Computed values

scalar-relativistic Hartree-Fock predicts that an isolated pair of neutral Cs and La atoms (lowest electronic state found, spin-unrestricted) (remark: unlike r2SCAN's) has a difference between the numbers of majority- and minority-spin electrons at 0.35 Å of 2, a difference between the numbers of majority- and minority-spin electrons at 0.7 Å of 2, a difference between the numbers of majority- and minority-spin electrons at 0.8 Å of 6, a difference between the numbers of majority- and minority-spin electrons at 0.9 Å of 0.00, a difference between the numbers of majority- and minority-spin electrons at 1 Å of 0.00 and a difference between the numbers of majority- and minority-spin electrons at 1.4 Å of 6. scalar-relativistic ωB97M-V gives a pair of neutral Co and Pb atoms in vacuum (lowest electronic state found, unrestricted calculation) (remark: unlike r2SCAN's) a difference between the numbers of majority- and minority-spin electrons at 0.4 Å of 1 and a difference between the numbers of majority- and minority-spin electrons at 1.6 Å of 3. scalar-relativistic r2SCAN predicts that a pair of neutral Li and Ta atoms in vacuum (lowest electronic state found, unrestricted calculation) has a difference between the numbers of majority- and minority-spin electrons at 0.125 Å of 4, a difference between the numbers of majority- and minority-spin electrons at 0.15 Å of 4, a difference between the numbers of majority- and minority-spin electrons at 0.2 Å of 4, a difference between the numbers of majority- and minority-spin electrons at 0.25 Å of 4, a difference between the numbers of majority- and minority-spin electrons at 0.3 Å of 4 and a difference between the numbers of majority- and minority-spin electrons at 0.35 Å of 4. scalar-relativistic r2SCAN gives an isolated pair of neutral C and As atoms (lowest electronic state found, spin-unrestricted) a difference between the numbers of majority- and minority-spin electrons at 0.4 Å of 1, a difference between the numbers of majority- and minority-spin electrons at 0.45 Å of 1, a difference between the numbers of majority- and minority-spin electrons at 0.5 Å of 1, a difference between the numbers of majority- and minority-spin electrons at 0.6 Å of 1, a difference between the numbers of majority- and minority-spin electrons at 0.7 Å of 1 and a difference between the numbers of majority- and minority-spin electrons at 0.8 Å of 1. scalar-relativistic r2SCAN gives a pair of neutral Cl and K atoms in vacuum (lowest electronic state found, unrestricted calculation) a difference between the numbers of majority- and minority-spin electrons at 1 Å of 2, a difference between the numbers of majority- and minority-spin electrons at 1.1 Å of 0.00, a difference between the numbers of majority- and minority-spin electrons at 1.2 Å of 0.00, a difference between the numbers of majority- and minority-spin electrons at 1.3 Å of 2, a difference between the numbers of majority- and minority-spin electrons at 1.4 Å of 2 and a difference between the numbers of majority- and minority-spin electrons at 1.5 Å of 0.00. scalar-relativistic r2SCAN predicts that a pair of neutral Kr and W atoms in vacuum (lowest electronic state found, unrestricted calculation) has a difference between the numbers of majority- and minority-spin electrons at 0.35 Å of 2, a difference between the numbers of majority- and minority-spin electrons at 0.4 Å of 2, a difference between the numbers of majority- and minority-spin electrons at 0.45 Å of 2, a difference between the numbers of majority- and minority-spin electrons at 0.5 Å of 2, a difference between the numbers of majority- and minority-spin electrons at 0.6 Å of 2 and a difference between the numbers of majority- and minority-spin electrons at 0.7 Å of 2. scalar-relativistic PBE0 gives a pair of neutral H and Ta atoms in vacuum (lowest electronic state found, unrestricted calculation) (remark: unlike r2SCAN's) a difference between the numbers of majority- and minority-spin electrons at 0.4 Å of 4, a difference between the numbers of majority- and minority-spin electrons at 0.9 Å of 2, a difference between the numbers of majority- and minority-spin electrons at 1 Å of 2, a difference between the numbers of majority- and minority-spin electrons at 1.1 Å of 2 and a difference between the numbers of majority- and minority-spin electrons at 1.2 Å of 2. scalar-relativistic ωB97M-V gives an isolated pair of neutral Fe and Se atoms (lowest electronic state found, spin-unrestricted) (remark: unlike r2SCAN's) a difference between the numbers of majority- and minority-spin electrons at 0.4 Å of 0.00, a difference between the numbers of majority- and minority-spin electrons at 0.45 Å of 0.00, a difference between the numbers of majority- and minority-spin electrons at 1.3 Å of 2, a difference between the numbers of majority- and minority-spin electrons at 1.4 Å of 2 and a difference between the numbers of majority- and minority-spin electrons at 1.5 Å of 2.